Simulation summary

r2SCAN meta-GGA predicts that ZrO2:Zn (6.25 cat%) in the monoclinic P21/c phase with compensating V_O on 3.12% of sites (σ = 0, single SQS configuration, Zr30Zn2O62) (remark: not checked against measurements) has a minimum pseudocubic lattice parameter of 5.163 Å, a second-longest pseudocubic lattice parameter of 5.204 Å and a pseudocubic long-axis length of 5.330 Å.

transition-state theory on CCSD(T)//PBE0-D3(BJ) gives the gas-phase reaction InMe2(NHEt) → InHMe2 + HN=CHMe (remark: not checked against measurements) a log10 k∞ (s⁻¹) at 200 °C of -2.1, a log10 k∞ (s⁻¹) at 300 °C of 0.5 and a log10 k∞ (s⁻¹) at 400 °C of 2.4.